Calculated properties

Q: What does r²SCAN+SOC give for CsMnI₃ (P6₃/mmc, hexagonal)?
A: The anisotropy constant K is 0.20 MJ/m³ and the E_MCA is 0.25 meV per magnetic atom.